Calculated properties

Q: What does HSE06 hybrid DFT give for the strontium lead telluride Sr3PbTe4 (Pmmm)?
A: The calculated largest spacing between adjacent energy levels near the Fermi level is 2.293 eV and the calculated electronic gap between occupied and empty levels is 2.293 eV.

Q: What does r2SCAN meta-GGA give for the magnesium lutetium boride MgLu2B6 (P6/mmm)?
A: The V/N is 10.7 Å^3/atom.

Q: What does r²SCAN+D3(BJ) give for HfTaSe2Te2 (P2/m)?
A: The density of states within about 0.4 eV of the Fermi energy is 0.401 states/eV per atom.

Task: estimate the r2SCAN meta-GGA result for the Mg-Y-Pd-Zn compound Mg2YPd4Zn (R-3m).
Answer: density of states within about 0.4 eV of the Fermi energy 0.404 states/eV per atom

Task: estimate the r2SCAN meta-GGA result for the (110) surface of ordered Hf0.8Ti0.2N (I4/m) (d_slab = 19.9 Å).
Answer: calculated bandgap energy 0.00 eV

Q: What does DFT-LDA give for O-site F in rubidium silver oxide RbAgO2 (Pmmm) (1 in every 16 substituted)?
A: The net spin magnetisation per cell is 1 Bohr magnetons and the maximum atom-resolved spin moment is 0.177 Bohr magnetons.

Q: What does r2SCAN meta-GGA give for Ti-site Ba in tetragonal STO (I4/mcm) (1 in every 8 substituted)?
A: The unit-cell edge length a is 5.583 Å, the c-axis lattice parameter is 8.179 Å, the average distance from the impurity site to the 6 nearest atoms is 2.345 Å and the relative change in mean atomic volume is 6.959 %.

Task: estimate the DFT (PBEsol) result for Y2Co2Ga (Cmmm).
Answer: lowest optical-branch frequency at the BZ center (negative for an imaginary mode) 107.9 1/cm

Q: What does DFT (PBEsol) give for a neutral Ge vacancy (4-fold site) in Ba2AuIn4Ge3 (P-4m2) (30-atom cell) (remark: doubtful: it relaxed to a cell whose proportions differ from the given one's by over 8%)?
A: The density of states within about 0.4 eV of the Fermi energy is 0.416 states/eV per atom.

Q: What does rVV10 give for Br substituting for Se (site 4 of 4) in Pt5PdSe12 (C2/m) (1 in 24)?
A: The substitution energy is -0.08 eV.

Task: estimate the r²SCAN+SOC result for Zr-site Ta (8-fold site) in zirconium nickel antimonide Zr5NiSb3 (P63/mcm) (1 in every 20 substituted).
Answer: density of states within about 0.4 eV of the Fermi energy 0.603 states/eV per atom

Task: estimate the HSE06 hybrid DFT result for P-site As in Ti8C3P2N3 (P-3m1) (As doping level: 25%).
Answer: density of states within about 0.4 eV of the Fermi energy 0.250 states/eV per atom